Computed values

Formula	Symmetry	Case	Theory	Surface energy σ [J/m²]
monoclinic Zr5S2	C2/c, No. 15	(201) surface plane	r2SCAN meta-GGA	1.59
AgGaTeSe	I212121	(101) surface	r2SCAN meta-GGA	0.34